Computed values

| Formula | Symmetry | Functional | Result |
|---|---|---|---|
| Y$_2$Se$_2$S | Immm, orthorhombic | r2SCAN+rVV10 | nearest neighbours (Y–S) 2.76 Å; nearest neighbours (Y–Se) 2.84 Å |
| MnSbO$_4$ | Pnc2, orthorhombic | r2SCAN+U | nearest neighbours (Sb–O) 1.94 Å; nearest neighbours (Mn–O) 1.99 Å |
| YAm$_2$TaO$_6$ | P2$_1$/c, monoclinic | r2SCAN | nearest neighbours (Ta–O) 2.01 Å; nearest neighbours (Y–O) 2.25 Å; nearest neighbours (Am–O) 2.47 Å |
| Y$_2$NiAs$_2$ | P6$_3$/mmc, hexagonal | r2SCAN | nearest neighbours (Ni–As) 2.36 Å; nearest neighbours (Y–As) 2.89 Å |
| Ag$_2$Al$_7$ | P-31m, trigonal | r2SCAN | nearest neighbours (Al–Al) 2.79 Å; nearest neighbours (Ag–Al) 2.85 Å |
| Fe4Ta2O9 | Cc | r2SCAN+U | nearest neighbours (Ta–O) 1.88 Å; nearest neighbours (Fe–O) 2.00 Å |
| CuIn$_3$Se$_5$ | P1, triclinic | r2SCAN+rVV10 | nearest neighbours (Cu–Se) 2.39 Å; nearest neighbours (In–Se) 2.57 Å |
| Mg$_2$PdPt$_6$ | P4$_2$/mnm, tetragonal | r2SCAN | nearest neighbours (Mg–Pd) 2.73 Å; nearest neighbours (Pt–Pt) 2.73 Å |
| RaCm2Si2S8 | Cc | r2SCAN+rVV10 | nearest neighbours (Si–S) 2.10 Å; nearest neighbours (Cm–S) 2.75 Å; nearest neighbours (Ra–S) 3.11 Å |
| Y$_3$GaO | Cmcm, orthorhombic | r2SCAN | nearest neighbours (Y–O) 2.44 Å; nearest neighbours (Y–Ga) 3.00 Å |
| LaAgAu | Immm, orthorhombic | r2SCAN | nearest neighbours (Ag–Ag) 2.71 Å; nearest neighbours (Ag–Au) 2.75 Å; nearest neighbours (La–Au) 3.31 Å |
| CrNiRh$_6$ | P4/mmm, tetragonal | r2SCAN | nearest neighbours (Cr–Rh) 2.66 Å; nearest neighbours (Ni–Rh) 2.66 Å; nearest neighbours (Rh–Rh) 2.66 Å |
| AgSn$_3$Se$_4$ | Cmmm, orthorhombic | r2SCAN+rVV10 | nearest neighbours (Ag–Se) 2.86 Å; nearest neighbours (Sn–Se) 2.91 Å |
| Ba$_3$Sr$_7$In$_4$ | C2/m, monoclinic | r2SCAN | nearest neighbours (Sr–In) 3.43 Å; nearest neighbours (Ba–In) 3.73 Å |
| U$_6$Mn | I4/mcm, tetragonal | r2SCAN | nearest neighbours (U–U) 2.60 Å; nearest neighbours (Mn–Mn) 2.67 Å |
| KNa2RuCl6 | R3 | r2SCAN+rVV10 | nearest neighbours (Ru–Cl) 2.37 Å; nearest neighbours (Na–Cl) 2.70 Å; nearest neighbours (K–Cl) 2.96 Å |
| K2SbClF6 | P1 | r2SCAN | nearest neighbours (Sb–F) 1.89 Å; nearest neighbours (K–F) 2.73 Å; nearest neighbours (K–Cl) 3.03 Å |
| Cs$_3$HS$_2$O$_8$ | C2/m, monoclinic | r2SCAN | nearest neighbours (H–O) 1.21 Å; nearest neighbours (S–O) 1.46 Å; nearest neighbours (Cs–O) 3.11 Å |
| Ba$_2$GdUO$_6$ | Fm-3m, cubic | r2SCAN+U | nearest neighbours (U–O) 2.14 Å; nearest neighbours (Gd–O) 2.26 Å; nearest neighbours (Ba–O) 3.12 Å |
| Y$_5$Si$_4$ | Pnma, orthorhombic | r2SCAN | nearest neighbours (Si–Si) 2.46 Å; nearest neighbours (Y–Si) 2.87 Å |
| C26H38N2 | P-1 | r2SCAN+rVV10 | nearest neighbours (C–H) 1.08 Å; nearest neighbours (C–C) 1.39 Å; nearest neighbours (C–N) 1.46 Å |
| Tl3Pb4 | I4/mmm | r2SCAN | nearest neighbours (Pb–Pb) 3.41 Å; nearest neighbours (Tl–Pb) 3.49 Å |
| Ba$_2$Rh$_5$Sn$_4$ | Fmmm, orthorhombic | r2SCAN | nearest neighbours (Rh–Sn) 2.60 Å; nearest neighbours (Ba–Sn) 3.53 Å |
| Cs3La2PuSe6 | C2/m | r2SCAN+rVV10 | nearest neighbours (Pu–Se) 2.96 Å; nearest neighbours (La–Se) 3.03 Å; nearest neighbours (Cs–Se) 3.60 Å |